Calculated properties

When the (1 1 0) facet of Mn2CoNi in P4/mmm (4.0 Å thick layer) is calculated with GGA-PBEsol, the D(E) averaged from about 0.2 eV below to about 0.2 eV above EF is 1.222 states/eV per atom, the spin polarization near the Fermi level is 35.33 % and the largest local magnetic moment (spin contribution) is 3.305 μ_B. We ran PW91 on the (0 0 1) facet of NiAl2 in Immm (12.0 Å thick layer) and found that its D(E) averaged from about 0.2 eV below to about 0.2 eV above EF is 0.518 states/eV per atom. When HfZrSe4 in R-3m is calculated with GGA-PBEsol, the D(E) averaged from about 0.2 eV below to about 0.2 eV above EF is 0.354 states/eV per atom. We ran PW91 on the (1 1 0) facet of CsCl-type RuSi in Pm-3m (8.3 Å thick layer) and found that its D(E) averaged from about 0.2 eV below to about 0.2 eV above EF is 0.423 states/eV per atom. When the (001) surface of Mo in Im-3m (6.3 Å film) is calculated with WC, the D(E) averaged from about 0.2 eV below to about 0.2 eV above EF is 1.409 states/eV per atom. We ran LDA (VWN) on Pd2Au3 in C2/m (remark: doubtful) and found that its D(E) averaged from about 0.2 eV below to about 0.2 eV above EF is 0.414 states/eV per atom. We ran r²SCAN on the (1 0 0) facet of NbMo5 in P2/m (11.0 Å thick layer) and found that its D(E) averaged from about 0.2 eV below to about 0.2 eV above EF is 0.808 states/eV per atom. When the (10-10) facet of NiAs-type SnCu in P63/mmc (14.3 Å thick layer) is calculated with GGA-PBEsol (remark: doubtful), the D(E) averaged from about 0.2 eV below to about 0.2 eV above EF is 0.364 states/eV per atom. We ran GGA-PBEsol on Zr2Si in I4/mcm and found that its D(E) averaged from about 0.2 eV below to about 0.2 eV above EF is 0.505 states/eV per atom. We ran GGA-PBE on a (100) film of SnO2 (≈7 Å thick, O → Se substitution at the outermost O sites) and found that its D(E) averaged from about 0.2 eV below to about 0.2 eV above EF is 0.189 states/eV per atom. We ran GGA-PBEsol on a (100) film of PdNiGeSi (about 8 Å thick (on the ordered crystal's own axes), with Ta for the outermost Ge) and found that its D(E) averaged from about 0.2 eV below to about 0.2 eV above EF is 0.530 states/eV per atom. We ran rev-vdW-DF2 on GeIn2Te4 in R-3m and found that its D(E) averaged from about 0.2 eV below to about 0.2 eV above EF is 0.298 states/eV per atom. We ran GGA-PBEsol on the (0 1 0) facet of Ti2HfCN2 in Imm2 (6.5 Å thick layer) and found that its D(E) averaged from about 0.2 eV below to about 0.2 eV above EF is 0.350 states/eV per atom. We ran GGA-PBEsol on a (010) film of Cu2Al3 (about 9 Å thick ({331} on the underlying cubic axes), with Mg for the outermost Al) and found that its D(E) averaged from about 0.2 eV below to about 0.2 eV above EF is 0.415 states/eV per atom. We ran DFT-LDA on the (110) surface of beta-Sn in I41/amd (10.5 Å film) and found that its D(E) averaged from about 0.2 eV below to about 0.2 eV above EF is 0.558 states/eV per atom. When Pt2STe in R3m is calculated with PBE+D3(BJ), the D(E) averaged from about 0.2 eV below to about 0.2 eV above EF is 0.530 states/eV per atom and the average Fermi velocity is 6.529 10⁵ m/s.